Computed values

crystal; space group; case; experiment; functional; calculated VBM–CBM gap [eV]
Pb2Cd2SSe3; R3m; -; -; HSEsol; 0.9
ZnPb6Te7; No. 139; -; -; DFT-PBEsol; 0.4
MoRuAu; I4mm; -; -; hybrid DFT (HSE06); 0.0
Ta4CoSi; I422; -; -; vdW-DF3-opt2; 0.0
Zn4BeMgS6; No. 156; fixed MgBeZn4Se6 cell; -; DFT-PBEsol; 1.8
KInRuH6; P312; -; -; hybrid DFT (HSE06); 3.3
NiCaF6; No. 148; +3% uniaxial strain parallel to [1-100]; -; hybrid DFT (HSE06); 4.3
Sr2Ca2Bi2S; I4/mmm; -4.5% uniaxial strain along [001]; -; GW (G0W0 from HSE06); 1.1
Ca4Fe; Pm-3m; -; -; hybrid DFT (HSE06); 0.0
wurtzite-kesterite ZnAg2SiS4; -; (010)-plane biaxial strain: +3%; unstrained ZnAg2SiS4 (monoclinic, Pc): band gap 3.28 eV (direct); DD-r²SCANH+SOC; 3.2
Ba3Ti2O7; Fmm2; -; -; DFT (r2SCAN); 2.8
Al3P2As; No. 156; -; -; DFT-PBEsol; 1.2
Al2InSbAs2; No. 156; -; -; hybrid DFT (HSE06); 1.0
4H-Ge; P63/mmc; -; -; hybrid DFT (HSE06); 0.5
CaTi2O4-type magnesium aluminate; -; +2.25% uniaxial strain parallel to [100]; -; hybrid DFT (HSE06); 6.9
ScY2Al; No. 123; -; -; DFT (r2SCAN); 0.0